DFT results

Calculations on Sr₂SiCN₄ (C2/m, monoclinic) (-1.6% biaxial strain parallel to (001)) with DFT (r2SCAN) yield a hole effective mass (harmonic mean over directions) of 1.294 m_0, a strain energy of 2.300 meV atom⁻¹ and an average in-plane stress (tensile positive) of -1.123 GPa. With HLE17, we obtain for the nickel gallium fluoride NiGaF₅ (Immm, orthorhombic) (remark: doubtful) a hole effective mass (harmonic mean over directions) of 8.008 m_0. With DFT (LDA), we obtain for C₄H₁₀Se (P2₁, monoclinic) a hole effective mass (harmonic mean over directions) of 4.481 m_0. Calculations on the strontium copper selenide SrCu₂Se₂ (C2/c, monoclinic) with DFT (PBEsol) (remark: doubtful) yield a hole effective mass (harmonic mean over directions) of 0.409 m_0. With DFT (LDA), we obtain for CFN (I4mm, tetragonal) (remark: doubtful) a hole effective mass (harmonic mean over directions) of 3.147 m_0. With rev-vdW-DF2, we obtain for ZrTeSe₄ (C2/m, monoclinic) (+3% biaxial strain parallel to (100)) (remark: doubtful: the gap is so narrow that the bands may be inverted) a hole effective mass (harmonic mean over directions) of 0.465 m_0. Calculations on Ga₄Al₃PAs₆ (R3m, rhombohedral) with DFT (PBEsol) yield a hole effective mass (harmonic mean over directions) of 0.154 m_0. Calculations on C34H20F4O2 (P-1) with r2SCAN+D3(BJ) (remark: doubtful) yield a hole effective mass (harmonic mean over directions) of 2.116 m_0. With DFT (r2SCAN), we obtain for Cd5Hg3S8 (P3m1) (+0.8% biaxial strain in the (11-20) plane) a hole effective mass (harmonic mean over directions) of 0.314 m_0, a strain energy of 0.676 meV atom⁻¹ and an average in-plane stress (tensile positive) of 0.618 GPa. Calculations on the strontium calcium hafnium oxide Sr₃Ca₃HfO₈ (C2/m, monoclinic) (+2% [001] uniaxial strain) with DFT (r2SCAN) (remark: doubtful) yield a hole effective mass (harmonic mean over directions) of 1.220 m_0. Calculations on the lanthanum gallium tungsten oxide LaGaWO₆ (P312, trigonal) with GAM (remark: doubtful) yield a hole effective mass (harmonic mean over directions) of 2.402 m_0. With DFT (r2SCAN), we obtain for K2Ti4O9 (C2/m) (at 12 GPa) (remark: doubtful) a hole effective mass (harmonic mean over directions) of 5.910 m_0. Calculations on bromoform (CHBr₃) (P6₃, hexagonal) (under 8 GPa pressure) with DFT (r2SCAN) (remark: doubtful) yield a hole effective mass (harmonic mean over directions) of 0.781 m_0. With mTASK, we obtain for the cesium indium bismuth iodide Cs₂InBiI₆ (R3, rhombohedral) (under +2.25% shear between [11̄00] and [0001]) (remark: doubtful: the cells may differ in a second way, such as a distortion that only some of them made, so their differences needn't come from the stated change) a hole effective mass (harmonic mean over directions) of 0.091 m_0. With DFT (PBEsol), we obtain for the lutetium silver sulfide LuAgS₂ (I4₁md, tetragonal) (under 3 GPa pressure) a hole effective mass (harmonic mean over directions) of 0.484 m_0. With PBEsol+D3(BJ), we obtain for AsFCl2 (Cm) (at 1 GPa) a hole effective mass (harmonic mean over directions) of 1.338 m_0. Calculations on Hg₂Zn₃Se₃Te₂ (Cm, monoclinic) with DFT (r2SCAN) yield a hole effective mass (harmonic mean over directions) of 0.134 m_0. Calculations on the mercury chloride HgCl₂ (Cmc2₁, orthorhombic) with r2SCAN+rVV10 (remark: doubtful) yield a hole effective mass (harmonic mean over directions) of 2.869 m_0. Calculations on the cadmium beryllium telluride Cd₃Be₂Te₅ (Imm2, orthorhombic) with DFT (PBEsol) yield a hole effective mass (harmonic mean over directions) of 0.240 m_0, an arithmetic mean of the Voigt and Reuss shear moduli of 20.39 GPa, an isotropic Young's modulus in the Voigt–Reuss–Hill (VRH) scheme of 53.52 GPa, a Poisson's ratio (Hill) of 0.312 and a vL (polycrystal) of 3.612 km/s. With TASK, we obtain for BaLuTe₂Cl (P4/mmm, tetragonal) a hole effective mass (harmonic mean over directions) of 0.404 m_0. Calculations on TlNO₂ (P3₁21, trigonal) (+2.4% biaxial strain parallel to (0001)) with DFT (PBEsol) (remark: doubtful) yield a hole effective mass (harmonic mean over directions) of 1.462 m_0. Calculations on the cesium osmium fluoride CsOsF₆ (R3̄m, rhombohedral) (+1% strain along the [11̄00] axis, no transverse cell relaxation) with DFT (PBEsol) (remark: doubtful: two programs disagree under PBEsol) yield a hole effective mass (harmonic mean over directions) of 9.137 m_0. With PBEsol+U, we obtain for PbSiO₃ (Amm2, orthorhombic) a hole effective mass (harmonic mean over directions) of 0.344 m_0. With DFT (PBEsol), we obtain for the lead nickel fluoride Pb₂NiF₆ (P3̄m1, trigonal) (remark: doubtful) a hole effective mass (harmonic mean over directions) of 7.690 m_0.